First-principles data

We ran LDA on monoclinic InCu7O4 (#12) (remark: doubtful: it includes the strain energy of another functional's geometry) and found that its energy of formation is -0.52 eV/atom. We ran GFN1-xTB (tight binding) on Chevrel-phase LiMo6Se8 (R-3) (+3% uniaxial strain along [1-100]) and found that its density of states within about 0.4 eV of the Fermi level is 0.675 states/eV per atom. We ran PBEsol on Cu2In3 (C2/m) and found that its volume is 18.9 Å³/atom. When a free-standing 2D crystal of HfSeTe (on the lattice of MoSeTe) is calculated with PBEsol, the density of states within about 0.2 eV of the Fermi level is 0.402 states/eV per atom. We ran PBE on tetragonal NaBiZr2O6 (#99) and found that its mean electron mass is 1.02 m_e. We ran revPBE on Pb2Si3C4Ge (P3m1) and found that its density of states within about 0.2 eV of the Fermi level is 0.151 states/eV per atom. When orthorhombic PtCoGeSi (#26) (-1.5% uniaxial strain along [100]) is calculated with SevenNet-l3i5 (machine-learned potential), the energy relative to the unstrained cell is 0.571 meV/atom and the uniaxial stress, positive in tension is -0.831 GPa. We ran PBE on cubic SrF2 (Fm-3m) and found that its mean electronic relative permittivity is 2.247, its long-wavelength refractive index (mean over directions) is 1.499 and its birefringence (extraordinary less ordinary index) is 0.000. In experiments on SrF2 (Fm-3m), the electronic permittivity is 2.07 (fluorite, 80 K) and the refractive index is 1.438 (at 589 nm, 298 K).